Simulation summary

In-Ga-Zn oxide (amorphous, 3:2:1 metal atomic ratio), O atom (bonded to 2 In and 2 Ga at 1.84 to 2.39 Å), defect-free, melt-quenched sample 5 | r²SCAN (remark: such values missed their lab check; a learned potential made the glass) | quadrupole coupling C_Q of ¹⁷O: 3.57 MHz | field-gradient asymmetry η: 0.60